r²SCAN, from the optical spectrum run on TiTeSe in P-3m1 finished: plasma frequency of the conduction electrons = 2.27 eV
r²SCAN+rVV10, from the optical spectrum run on YSb2Te in P4/nmm finished: plasma frequency of the conduction electrons = 5.86 eV
r²SCAN, from the optical spectrum run on ZrBrCl2 in Cmcm finished: plasma frequency of the conduction electrons = 2.56 eV
r²SCAN, from the optical spectrum run on Au2GaAl3 in Pn-3m finished: plasma frequency of the conduction electrons = 7.48 eV
r²SCAN, from the optical spectrum run on CsCl-type BiTh finished: plasma frequency of the conduction electrons = 3.28 eV
r²SCAN+rVV10, from the optical spectrum run on BiCaLiTe in P4/nmm finished: plasma frequency of the conduction electrons = 4.96 eV
r²SCAN, from the optical spectrum run on Cd4MgCa in F-43m finished: plasma frequency of the conduction electrons = 5.80 eV
r²SCAN, from the optical spectrum run on W2NaO6 in P4/m finished: plasma frequency of the conduction electrons = 3.70 eV